Simulation summary

[r2SCAN] ScNb2Ga4 [I4/mmm]: density of states at the Fermi energy = 0.34 per eV per atom
[r2SCAN] Sc2Ti4Ge3N3 [C2/c]: density of states at the Fermi energy = 0.48 per eV per atom
[r2SCAN] Mg2B [R3m]: density of states at the Fermi energy = 0.30 per eV per atom
[r2SCAN] CaAu4Ga4 [P42/nmc]: density of states at the Fermi energy = 0.35 per eV per atom
[r2SCAN] Mg3Pd4Ga [I4/mmm]: density of states at the Fermi energy = 0.40 per eV per atom
[r2SCAN] Sc2ZrCu3 [P4/mmm]: density of states at the Fermi energy = 0.65 per eV per atom
[r2SCAN] Y2Zn2Ga [C2/m]: density of states at the Fermi energy = 0.69 per eV per atom
[r2SCAN] AuSc3N2 [P63/mmc]: density of states at the Fermi energy = 0.42 per eV per atom